Computed values

According to r²SCAN50+SOC, monoclinic Cd1 Ga1 Se2 Te2 Tl1 in No. 5 (lattice parameters set to CdInGaSe2Te2 values) has a calculated smallest direct gap of 3.083 eV.